We ran r2SCAN with HSE06 band edges on a native oxygen interstitial in kyanite-type Al2GeO5 (in the growth that favours it most) and found that its formation energy with Fermi level in mid gap is 4.00 eV.
We ran r2SCAN+rVV10 with HSE06 band edges on a dysprosium-site vacancy in DyRbS2 (R-3m, No. 166) (in the growth that favours it most) (remark: further charges may be stable) and found that its formation energy with Fermi level in mid gap is 2.81 eV.
When an oxygen-site vacancy in Lu2O4 (C2/m, No. 12) (site 4i at 0.4 0 0.55, in equilibrium with the phases into which the crystal would decompose) is calculated with r2SCAN with HSE06 band edges, the formation energy with Fermi level in mid gap is 0.59 eV.
We ran r2SCAN with HSE06 band edges on La on Sn's site in Sn2O(SO4) (P-421c) (site 8e at 0.01 0.16 0.13, in the growth that favours it most) (remark: further charges may be stable) and found that its formation energy with Fermi level in mid gap is 1.80 eV.